When the open step along [11-2] on the N-ended (111) surface of TiN (Fm-3m) (unreconstructed, one layer high, from the vicinal (153) surface with terraces 4.5 Å wide, lowest-energy edge termination in PBEsol at midway chemical potentials, whose least coordinated atom is N with 3 neighbours, with 1 fewer N atom per period than the crystal and its terraces would have, for the N atom with 4 neighbours within 2.53 Å) is calculated with DFT (PBEsol), the outward displacement from the bulk position normal to the vicinal surface is -0.06 angstrom and the mean signed deviation of bond lengths from their bulk values is -3.3 %.
We ran r²SCAN+rVV10 on an In atom (bonded to 3 C, and to 3 Ir of the surface) of intact adsorbed InMe3 on 0.25 ML O(fcc)/Ir(111)-(2×2) (coverage 0.98 × 10¹⁴ cm⁻²) (remark: at best metastable, as a reacted form is lower) and found that its shortest In–C bond length is 2.20 angstrom, its largest bond length d(In–C) is 2.21 angstrom, its distance from In to the nearest surface Ir atom is 3.16 angstrom, its distance from In to the farthest surface Ir atom bonded to it is 3.17 angstrom and its Δz above the uppermost heavy atom of the adsorbate-free surface is 1.6 angstrom.